DFT results

r²SCAN predicts that a Ga atom (neighbours O at 1.81, 1.82 and 1.90 Å; nearest metal Zn at 2.72 Å; 1.73 Å from the defect) with the most spin in its sphere at an O vacancy holding one H (charge 0; as H on metal; the missing O was bonded to 2 Ga and 2 Zn; nearest metals Ga at 1.6 Å, Ga at 1.7 Å, Zn at 2.1 Å, Zn at 2.4 Å and Zn at 2.9 Å) in amorphous Ga-Zn oxide (Ga:Zn = 1:1) (remark: not checked against measurements; a learned potential made the glass; this method's Ga and In couplings were 30 to 70% too small in two measured radicals; the isotropic part lacks core polarization; this form is never the stable one in HSE06) has an isotropic ⁶⁹Ga hyperfine coupling of 817 MHz, a principal ⁶⁹Ga hyperfine value (smallest in size) of 777 MHz, a principal ⁶⁹Ga hyperfine value (middle in size) of 779 MHz and a principal ⁶⁹Ga hyperfine value (largest in size) of 894 MHz.

HSE06 ΔSCF predicts that an O atom (bonded to 2 Si at 1.62 Å with an angle of 156°; 5.4 Å into the amorphous SiO2 from the interface) in a stack of SiO2 on Si(111) (model 2) (remark: atoms' shifts narrowly missed their lab check; one small model of the interface) has a core-level O 1s binding-energy shift (relative to the mean line inside the amorphous SiO2) of 0.07 eV.

rev-vdW-DF2 gives CHCCHCCH* → CHCCHCC* + H* on Al/Co-terminated CoAl(110) (remark: this method missed its lab check) an activation barrier from the adsorbed reactant of 0.84 eV.

rev-vdW-DF2 gives the reaction NH2* → NH* + H* on Hf/N-terminated HfN(100) (remark: the program warned about an electronic state) a N-H distance in the transition state (breaking bond) of 1.61 Å, a magnitude of the transition state's imaginary frequency (rigid slab) of 1183 cm-1, a net Bader charge on the adsorbate in the transition state of -1.07 e and a zero-point correction to the forward barrier of -0.22 eV.

LDA gives monoclinic (P21/c) Hf0.5Zr0.5O2 where Al and Ce occupy 6.25% and 3.12% of the cation sites and compensating vacancies occupy 1.56% of the O sites (unstressed, disorder represented by a single Zr15Hf14Al2CeO63 quasirandom cell) a mean static permittivity (at fixed strain) of 19.1, a lowest principal static permittivity (at fixed strain) of 16.3, a middle principal static permittivity (at fixed strain) of 20.2 and a highest principal static permittivity (at fixed strain) of 20.9.

GGA-PBEsol predicts that the band of the antisymmetric C-H stretch of CH3 bonded to Si (2 modes per cell) at the reacting site before the step SiH2CH3* → SiH* + CH4(g) (at two bonded surface atoms (Si-SiH2CH3 and Si-H)) on otherwise H-covered Si(110) (1.3 nm² cell) (remark: not checked against measurements) has an infrared intensity (per cell, field normal to the surface) of 0.4 km/mol.

r2SCAN on PBEsol geometries predicts that randomly placed interstitial N atoms in Cu (Fm-3m) (12.0 per 100 lattice sites) has a rough share of the projected density of states at the Fermi level (on Cu) of 87 % and a rough share of the projected density of states at the Fermi level (on N) of 13 %.

r2SCAN ΔSCF on r2SCAN+rVV10 geometries gives a C atom (in C3H9Si; bonded to 3 H and Si; one of 3 alike) of the adsorbed product of the step O-H* + SiMe3(NMe2) → O-SiMe3* + HNMe2 on α-cristobalite SiO2(101) with 2.4 OSiMe3 and 2.4 OH per nm² (coverage 0.61 per nm²) (remark: not checked against measurements; one of several forms of this termination; the product may have lower forms) a core-level C 1s binding-energy shift (relative to C bonded to 3 H and Si in gaseous SiMe3(NMe2)) of -0.88 eV, an initial-state part of the C 1s shift (relative to C bonded to 3 H and Si in gaseous SiMe3(NMe2)) of -0.11 eV and a final-state (screening) part of the C 1s shift (relative to C bonded to 3 H and Si in gaseous SiMe3(NMe2)) of -0.77 eV.

r2SCAN-D4/SMD//B3LYP-D4 predicts that the aqueous oxidation of the In-Sb bond of InCl2(H2O)-SbH2 (a cluster model of InSb) by Br2 (3 further explicit waters, etchant at 1 mol/L, an alternative to the lowest path found, multistep oxidation) (remark: this method missed its lab check; rough, as a constrained structure stands in for a saddle; the vibrations don't confirm a saddle; the metal has fewer neighbors than in many solids, so may react far more easily than its film; the metal may hold too few waters; ωB97M-V's barriers on metals are below measured ones) has a Gibbs energy barrier at 25 °C (largest rise from the reactants or any minimum reached first) of 27.1 kJ/mol.

r2SCAN + T-matrix gives Ta at the Zn position in ZnInGaO4 (indium gallium zinc oxide) (R3m, no. 160) (ordered cell, defect charge +3) (remark: not checked against measurements; the defect's scattering is probably a little low; a weak resonance can come from the cell's size; the real, disordered material conducts heat much less well) a resonant phonon-scattering frequency of 1.9 THz.

transition-state theory on RPBE//r2SCAN+rVV10 predicts that the reaction Ru(dmbd)(CO)3 → Ru(dmbd)(CO)2* + CO* (dissociative adsorption; dmbd = 2,3-dimethylbutadiene) on clean tantalum (110) surface (1.23 nm² simulation cell) (remark: r2SCAN+rVV10 missed its lab check on barriers) has a log10 of the rate constant of crossing the barrier in s⁻¹ (from the adsorbed state, 100 °C) of 10.1, a log10 of the rate constant of crossing the barrier in s⁻¹ (from the adsorbed state, 200 °C) of 10.7, a log10 of the rate constant of crossing the barrier in s⁻¹ (from the adsorbed state, 300 °C) of 11.1 and a log10 of the rate constant of crossing the barrier in s⁻¹ (from the adsorbed state, 400 °C) of 11.3.

r²SCAN gives Cu on C's site in C (Fd-3m) (neutral, 3 unpaired electrons) an on-site force constant of Cu (in any direction) of 31.8 eV/Å².